First-principles data

Q: What does r²SCAN+rVV10 give for Zn₅AuNi₆ (#10)?
A: The formation energy is -0.19 eV per atom.

Q: What does DFT-HSE06 give for a Zn₃Co₂Hf₃(10-10) slab (#189) (11.6 Å thin film) (remark: doubtful: it includes the strain energy of another functional's geometry)?
A: The surface energy is 2.32 J/m².

Task: estimate the MACE-MPA-0 (machine-learned potential) result for a neutral S vacancy in Sc₂SeS (#194) (32-atom cell, chemical potentials of the pure elements).
Answer: formation energy 4.13 eV

Q: What does DFT-r2SCAN give for Sc4Ag2CuAl (R-3m)?
A: The density of states within about 0.4 eV of the Fermi level is 0.752 states/eV per atom.

Q: What does DFT-HSE06 give for a neutral B interstitial defect in Pt₉RuMg₂ (#123) (24-atom cell, chemical potentials of the pure elements) (remark: doubtful: it includes the strain energy of another functional's geometry)?
A: The formation energy is -0.11 eV.

Q: What does PBEsol+DMFT give for a Nb₂TiAs(100) slab (#82) (10.2 Å thin film)?
A: The largest lasting moment of a d shell in the paramagnet is 0.268 μB, the largest instantaneous moment of a d shell is 1.846 μB and the mass enhancement of the quasiparticles is 1.162.

Q: What does DFT-r2SCAN give for a neutral Mg vacancy (10-fold site) in Mg2RhIn3 (Pmma) (24-atom cell, from the pure elements)?
A: The formation energy is 1.20 eV.

Q: What does OFR2 give for the (110) surface of NbRhAl2 (P4/mmm) (10.4 Å film)?
A: The density of states within about 0.2 eV of the Fermi level is 0.569 states/eV per atom.

Q: What does HISS give for a Ru₅TaTi₄(101) slab (#123) (12.0 Å thin film)?
A: The work function is 3.67 eV.

Task: estimate the DFT-PBEsol result for Sb substituting for Si in SiBi3S6 (Cmc21) (1 in 4).
Answer: substitution energy 0.87 eV

Task: estimate the DFT-PBEsol result for a neutral F vacancy in OsRb₂F₂Cl₄ (#12) (cell size N_atoms = 36) (remark: doubtful).
Answer: calculated widest gap near the Fermi level 0.332 eV

Task: estimate the DFT (LDA) result for a neutral Ge vacancy (site 3 of 4) in SnSi₇Ge₈ (#38) (32-atom cell, chemical potentials of the pure elements) (remark: doubtful: it includes the strain energy of another functional's geometry).
Answer: formation energy 2.60 eV

Task: estimate the RS-DDH result for a substitutional Zn impurity at the Li site (next to 1 As, 3 Li and 2 Sb) in Li₄Cs₂AsSb (#25) (1 of 16 replaced).
Answer: calculated gap between filled and empty levels 0.649 eV, net spin moment of the cell 1 μB and largest spin moment on one atom 0.088 μB

Task: estimate the DFT-r2SCAN result for an AlGaAsSb(100) slab (#25) (10.5 Å thin film).
Answer: ionization potential 4.90 eV

Q: What does HISS give for an Al₂FeMn(100) slab (#119) (3.6 Å thin film) (remark: doubtful)?
A: The work function is 3.82 eV.

Q: What does DFT-PBEsol give for Al₄Fe₅Cr (#123)?
A: The lattice constant a is 2.811 Å, the lattice constant c is 14.26 Å, the density is 6.471 g/cm³, the mean distance to the nearest neighbour is 2.427 Å and the shortest distance between two atoms is 2.390 Å.

Task: estimate the DFT-PBEsol result for Si substituting for Ge (site 1 of 2) in Ti2Ge (P31m) (1 in 9).
Answer: substitution energy -0.29 eV

Q: What does DFT-PBEsol give for a neutral Au interstitial in AuAg5Te8 (I-4) (28-atom cell)?
A: The calculated gap between filled and empty levels is 0.000 eV.

Q: What does PET-MAD-S 1.6 (machine-learned potential) give for a Cu₄Ag₅(10-10) slab (#157) (8.3 Å thin film)?
A: The surface energy is 1.21 J/m².

Task: estimate the DFT-PBEsol result for MgCaBa₃ (#63).
Answer: volume 47.1 Å³ per atom

Q: What does PET-OMat-S (machine-learned potential) give for Se substituting for Te (next to 1 Cd and 3 Mg) in Mg3Cd3S4Te2 (P3m1) (1 in 8)?
A: The substitution energy is -0.84 eV.

Q: What does DFT-PBEsol give for a substitutional Si impurity at the O site in VO₂(R) (1 of 16 replaced)?
A: The density of states within about 0.4 eV of the Fermi level is 0.476 states/eV per atom, the spin polarisation near the Fermi level is 73.89 %, the net spin moment of the cell is 12 μB and the largest spin moment on one atom is 1.421 μB.

Task: estimate the DFT-r2SCAN result for a substitutional Sb impurity at the Te site in Cd₅S₃Te₂ (#8) (1 of 6 replaced).
Answer: lattice constant a 7.510 Å, lattice constant b 21.89 Å, lattice constant c 4.253 Å, mean distance from the doped site to its 4 nearest neighbours 2.772 Å and change in volume per atom -0.333 %

Task: estimate the vdW-DF2 result for a neutral H interstitial defect in Al₄Ti₂Sc (#139) (cell size N_atoms = 28).
Answer: density of states within about 0.4 eV of the Fermi level 0.853 states/eV per atom

Task: estimate the DFT-HSE06 result for Zn₆S₂Se₃Te (#115).
Answer: calculated widest gap near the Fermi level 2.125 eV and calculated gap between filled and empty levels 2.125 eV

Task: estimate the DFT-HSE06 result for Al₂Ag₂SeS₃ (#5).
Answer: bulk modulus 64 GPa

Q: What does vdW-DF-cx give for Ca3PtZn8 (R-3m)?
A: The density of states within about 0.4 eV of the Fermi level is 0.414 states/eV per atom.

Task: estimate the HSEsol result for a Ni₈PtCo₂(100) slab (#12) (18.4 Å thin film).
Answer: calculated band gap 0.00 eV

Task: estimate the DFT-HSE06 result for the (11-20) surface of NiAl5 (P-3m1) (5.6 Å film) (remark: doubtful).
Answer: work function 4.20 eV

Q: What does sX-LDA give for a TaYO₄(110) slab (#109) (7.3 Å thin film)?
A: The ionization potential is 8.47 eV.

Q: What does WC give for a film, in (001) orientation, of Pt₄YGe (film thickness ~14 Å, plane indexed on the ordered lattice, La replacing the outermost Y atoms)?
A: The work function is 2.94 eV.

Q: What does DFT-r2SCAN give for a substitutional Cr impurity at the Cu site in chalcopyrite AlCuTe₂ (1 of 8 replaced)?
A: The net spin moment of the cell is 4.999 μB and the largest spin moment on one atom is 4.186 μB.